crystal, symmetry, system, measured, theory, remark, result
La₄IrO₇, C2/m, at 8 GPa, -, r2SCAN+rVV10, -, density of states within about 0.4 eV of the Fermi level 0.206 states/eV per atom
Y₇In₂Se₃, C2/m, -1.5% biaxial strain in the (001) plane, -, PET-OMAD-S (machine-learned potential), -, volume 25.9 Å³ per atom
Ti₆Al₂O, P3̄m1, at 6 GPa, -, vdW-DF-cx, -, volume 14.3 Å³ per atom
Nb₂SbO₇F, Cmmm, +3% biaxial strain in the (001) plane, -, mBJ, doubtful, hole mass (harmonic mean over directions) 3.000 m_e
Tl₃SeO₄F, I4/mcm, -, -, SevenNet-l3i5 (machine-learned potential), -, volume 19.9 Å³ per atom
La₂Ir₃CuGa₄, P4̄m2, -, -, r2SCAN meta-GGA, -, density of states within about 0.2 eV of the Fermi level 0.676 states/eV per atom
Nb₂Pd₃Ag, P4mm, -, -, r2SCAN meta-GGA, -, formation energy -0.20 eV per atom
HfTiAg, P4/nmm, -, -, r2SCAN meta-GGA, -, density of states within about 0.2 eV of the Fermi level 0.963 states/eV per atom; energy relative to the I4mm structure 84.41 meV/atom
Hf2NbGe2, P4/mbm, -, -, MACE-MPA-0 (machine-learned potential), -, shear modulus (Hill average) 96.38 GPa; Young's modulus (Hill average) 239.0 GPa; elastic constant C11 292.8 GPa; elastic constant C12 93.00 GPa; elastic constant C13 95.99 GPa; elastic constant C33 231.0 GPa
Nb₃Mn₅Co₃Zn, P3m1, -, -, PET-OMat-S (machine-learned potential), -, bulk modulus 183 GPa
Pt₅CuSi, P4/mmm, -, -, DFT (PBEsol), without LO-TO splitting, highest zone-center phonon 391 cm⁻¹
C₁₁H₂₄Cl₆Ga₂Te₂, P1̄, -, -, DD-RSH-CAM, -, calculated band gap 6.81 eV
MnZn₂, Pmn2₁, -, -, r2SCAN meta-GGA, -, density of states within about 0.4 eV of the Fermi level 0.406 states/eV per atom; largest spin moment on one atom 3.562 μB
Sn4Hg2S3Te3, Pm, at 4 GPa, -, HSEsol, -, calculated smallest direct gap 0.863 eV
rock-salt MgS, -, -, -, GW (G0W0@PBE), -, calculated band gap 4.05 eV
TiRh₄Zn₂Ge, P4/mmm, -1% biaxial strain in the (001) plane, -, DFT (PBEsol), -, "density of states within about 0.2 eV of the Fermi level 0.270 states/eV per atom; energy relative to the unstrained cell 1.965 meV/atom; mean in-plane stress, positive in tension -2.037 GPa"
Li₂PtAl, F4̄3m, -, -, DFT-LDA, -, bulk modulus 99 GPa
C6H13ClN2, Cmc21, at 3 GPa, -, DD-RSH-CAM, -, calculated band gap 8.42 eV
AuCuGaAl, F-43m, -, -, HSEsol+SOC, -, density of states within about 0.2 eV of the Fermi level 0.352 states/eV per atom; mean Fermi velocity 8.542 10⁵ m/s
Ir₆Al₅Si, Cmmm, -, -, DFT (PBEsol), -, formation energy -0.82 eV per atom
Zn6STe5, P3m1, +3% biaxial strain in the (10-10) plane, -, DFT (PBEsol), -, "energy relative to the unstrained cell 13.59 meV/atom; mean in-plane stress, positive in tension 2.745 GPa"
D03-ordered Fe₃Al, -, +0.75% uniaxial strain along [110], unstrained Fe3Al (Fm-3m): saturation moment per atom 1.3 μB, r2SCAN meta-GGA, "doubtful: the cells may differ in a second way, such as a distortion that only some of them made, so their differences needn't come from the stated change", magnetic moment 1.84 μB per atom
Fe2CoMn3, P2/m, at 4 GPa, -, HSE12s, -, calculated band gap 0.00 eV
Lu₈O₈H₇F, R3m, at 5 GPa, -, DFT (PBEsol), -, volume 11.2 Å³ per atom